{"compound": "rhombohedral ordered CdTe0.5Se0.5", "space_group": "R3m", "system": "reaction: release_Se", "method": "the RPA on a reaction (on r²SCAN's orbitals)", "ΔE (RPA) for Se(s) loss [eV per Se atom]": 1.36}
{"compound": "β-InSe", "space_group": "P63/mmc", "method": "the RPA on a reaction (on r²SCAN's orbitals)", "ΔE (RPA) for Se(s) loss [eV per Se atom]": 1.24}